crystal  symmetry  case  functional  remark  result
Ba2Rh5Ge4  Fmmm  neutral Ba interstitial, 33-atom cell  DFT (PBEsol)  -  electronic DOS in a window of about ±0.4 eV centered on the Fermi energy 0.379 states/eV per atom
SrMgCu2Zn2  P-3m1, no. 164  (11-20) surface plane, 4.3 Å thick film  r2SCAN meta-GGA  doubtful  electronic DOS in a window of about ±0.2 eV centered on the Fermi energy 0.671 states/eV per atom
NbWAl6  C2/m, no. 12  (010) surface plane, 7.7 Å thick film  DFT (PBEsol)  -  work function Φ 4.5 eV
Au2In3Sn  P-4m2, no. 115  -  OFR2  -  electronic DOS in a window of about ±0.4 eV centered on the Fermi energy 0.347 states/eV per atom
NiSiP2  P3m1, no. 156  (11-20) surface plane, 5.2 Å thick film  r2SCAN+rVV10  -  work function Φ 5.0 eV
ordered Rb0.5Li0.5Br  Immm, no. 71  (100) surface plane, 4.3 Å thick film  r2SCAN meta-GGA  -  surface formation energy 0.2 J m-2
ZrS2I2  -  iodine-site bromine (Br_I) in a sheet, on 1 of 12 sublattice sites  HSE12  -  calculated max. energy gap near E_F 2.748 eV; calculated occupied-unoccupied gap 2.748 eV
Ti2VC3  I4/mmm, no. 139  -  PET-OMat-S (machine-learned potential)  -  elastic stiffness coefficient c44 166.8 GPa; ν_VRH 0.215